DFT results

TiS in P63/mmc by DFT-r2SCAN -> Bader volume averaged over Ti sites 9.9 Å^3, Bader volume averaged over S sites 19.8 Å^3
In₂CrWO₈ in Cmmm by r²SCAN+U -> principal component of the electric field gradient at the indium site 7.82 ×10²¹ V/m², EFG asymmetry parameter η at the In site 0.03, magnitude of the In quadrupole coupling constant 146 MHz, highest pure quadrupole resonance frequency of indium 24.3 MHz, principal component of the electric field gradient at the chromium site 10.7 ×10²¹ V/m², EFG asymmetry parameter η at the Cr site 0.36